Computed values

bare amorphous HfO2, reaction HfCp(NMe2)3 → Hf(C5H5)(NMe2)2* + NMe2* (HfCp(NMe2)3 = (cyclopentadienyl)tris(dimethylamido)hafnium), 1.19 nm² cell, gas at 10 Pa / transition-state theory on rev-vdW-DF2//r²SCAN+rVV10 (remark: this method missed its lab check on sticking probabilities; crowded by its periodic images; one patch of a glass that a learned potential made) / log10 of the net turnover frequency in s⁻¹ at 150 °C, neglecting competing reactions: 4.1 / log10 of the net turnover frequency in s⁻¹ at 250 °C, neglecting competing reactions: 4.1 / log10 of the net turnover frequency in s⁻¹ at 350 °C, neglecting competing reactions: 4.0 / log10 of the net turnover frequency in s⁻¹ at 450 °C, neglecting competing reactions: 4.0
amorphous SiO₂ surface with an OH density of 4.1 nm⁻², reaction O-H* + RuCpEt(CO)2 → O-Ru(C5H5)(CO)2* + C2H6 (RuCpEt(CO)2 = dicarbonyl(cyclopentadienyl)(ethyl)ruthenium) at a full inhibitor layer of bis(dimethylamino)dimethylsilane (bound by SiMe2(NMe2)2 + H* → SiC4H12N* + C2H7N; 2.1 per nm²), lateral cell area 1.45 nm², under 10 Pa of gas / transition-state theory on rev-vdW-DF2//r²SCAN+rVV10 (remark: not checked against measurements; a structure isn't fully relaxed; from a constrained structure, not a true saddle; one patch of a glass that a learned potential made; the final products' energy is unknown; the slab has a lower form; with estimated vibrations) / log10 of the net turnover frequency in s⁻¹ at 150 °C, neglecting competing reactions: -37.1 / log10 of the net turnover frequency in s⁻¹ at 250 °C, neglecting competing reactions: -30.2 / log10 of the net turnover frequency in s⁻¹ at 350 °C, neglecting competing reactions: -25.6